| compound | symmetry | theory | vibrational Helmholtz free energy at 50 K [meV/atom] | vibrational Helmholtz free energy at 100 K [meV/atom] | vibrational Helmholtz free energy at 200 K [meV/atom] | vibrational Helmholtz free energy at 298 K [meV/atom] | vibrational Helmholtz free energy at 600 K [meV/atom] | vibrational Helmholtz free energy at 1000 K [meV/atom] |
|---|---|---|---|---|---|---|---|---|
| Ba$_3$BiLaS$_6$ | R-3c, No. 167 | r2SCAN+rVV10 | 26 | 21 | -3 | -37 | -186 | -442 |
| Ag$_2$GeHgSe$_2$Te$_2$ | C2, No. 5 | r2SCAN+rVV10 | 18 | 9 | -23 | -67 | -246 | -542 |
| delafossite CuO$_2$Sm | - | DFT-r2SCAN | 52 | 49 | 34 | 10 | -100 | -304 |
| ordered Mg$_{0.5}$Cd$_{0.5}$SiAs$_2$ | I-4, No. 82 | DFT-r2SCAN | 39 | 35 | 18 | -9 | -133 | -357 |